DFT results

AcZn₂PAsN₃ [Cm, monoclinic] | r²SCAN (remark: doubtful: the cell and its end members may not have kept one structure) | energy of mixing ΔE_mix (reference states: AcZn₂PN₄ and AcZn₂PAs₄, both in space group I-42m): 34.50 meV atom⁻¹